DFT results

TiGeO4 [#65], +0.75% uniaxial strain along [001] | PET-MAD-S 1.6 (machine-learned potential) | energy relative to the unstrained cell 0.669 meV/atom | uniaxial stress, positive in tension 2.933 GPa